Compound  Space group  System  Functional  Remark  Result
hydroxylated h-La2O3(0001) (10.0 OH nm⁻²)  -  band of the O-H stretch of hydrogen-bonded OH bonded to two La (one mode per cell) at the reacting site before the step O-H* + MoO2Cl2 → O-MoO2Cl* + HCl, 1.2 nm² cell  DFT (PBEsol)  one of several forms of this termination  mean length of the stretching bonds 0.985 Å
α-cristobalite SiO2(101) with 4.9 Q3 silanols (single Si-OH) per nm²  -  reaction O-Mn(iPr-amd)* + H2S → O-Mn(SH)* + HiPr-amd (co-reactant's ligand exchange; following O-H* + Mn(iPr-amd)2 → O-Mn(iPr-amd)* + HiPr-amd; the grafted Mn is bonded to one O and one OH of the surface; iPr-amd = N,N'-diisopropylacetamidinato), 1.63 nm² cell  r2SCAN+rVV10  -  Bader charge of the reacting Mn atom at the transition state 1.44 e; Bader charge of the reacting S atom at the transition state -0.27 e; Bader charge of the reacting H atom at the transition state 0.22 e
zinc-blende GaAs  F-43m  C on As's site next to a vacancy of As, net spin 1 μB at charge +1 and 0 μB at charge 0  HISS  one charge is never the lowest (negative U); such values missed their lab check  relaxation energy (charge 0, from the geometry of charge +1) 0.66 eV
YCoSi2  Cmcm  -  HSE06 hybrid DFT  not checked against measurements  product ρλ of resistivity and mean free path (constant mean free path, along a) 11.1 ×10⁻¹⁶ Ω m²; product ρλ of resistivity and mean free path (constant mean free path, along b) 34.4 ×10⁻¹⁶ Ω m²; product ρλ of resistivity and mean free path (constant mean free path, along c) 8.76 ×10⁻¹⁶ Ω m²; product ρλ of resistivity and mean free path (constant mean free path, averaged over directions) 12.9 ×10⁻¹⁶ Ω m²
gallium zinc oxide (amorphous, 1 Ga per 1 Zn)  -  Zn atom (bonded to 4 O; 3.74 Å from the defect) at an O vacancy holding one H (charge +1; as H on metal; the missing O was bonded to 2 Ga and 1 Zn; nearest metals Ga at 1.8 Å, Ga at 2.7 Å, Zn at 3.0 Å, Zn at 3.5 Å and Ga at 3.6 Å)  r2SCAN meta-GGA  not checked against measurements; a learned potential made the glass; without the cell's charged background, about 0.2 eV higher per unit of positive charge; with the core hole its sign may differ  initial-state Zn 1s binding-energy shift (relative to its element's mean in the defect-free film) 0.46 eV; initial-state Zn 1s binding-energy shift (relative to the same atom without the defect) 0.25 eV
zinc-blende boron nitride  -  missing N atom, net spin 1 μB at charge +2 and 0 μB at charge +1  HISS  this method missed its lab check  transition level above valence band (+2/+1) 1.21 eV; transition level below conduction band (+2/+1) 5.44 eV
monoclinic ZrO2(001) bearing 7.5 bridging OH per nm² (hydroxylated)  -  reaction O-AlMe(OiPr)* + H2O → O-Al(OH)(OiPr)* + CH4 (co-reactant's ligand exchange; following O-H* + AlMe2(OiPr) → O-AlMe(OiPr)* + CH4; the grafted Al is bonded to two O and one OH of the surface), 1.07 nm² cell  HSE06-D3(BJ)//r2SCAN+rVV10  -  calculated gap of the thin slab with its surface states (before the step) 4.76 eV; highest occupied level of the slab (before the step, relative to vacuum) -7.08 eV; lowest unoccupied level of the slab (before the step, relative to vacuum) -2.31 eV; calculated gap of the thin slab with its surface states (after the step, with any gaseous product gone) 5.46 eV; highest occupied level of the slab (after the step, with any gaseous product gone, relative to vacuum) -7.22 eV; lowest unoccupied level of the slab (after the step, with any gaseous product gone, relative to vacuum) -1.76 eV
outdiffusion of atomic fluorine at the silicon/titanium-terminated TiSi(210) surface  -  axes b < c < a, the most weakly bound atom of an adsorbed layer of 10.3 F atoms/nm² (10 per cell), with the others left on the surface, from its most stable site 2.15 to 4.3 Å deep to that up to 2.15 Å deep  BEEF-vdW on rescaled rev-vdW-DF2 geometries  not checked against measurements; not the effective barrier, as the route passes a lower minimum that would trap the atom  energy of the saddle point relative to the starting site (without zero-point energy) 0.77 eV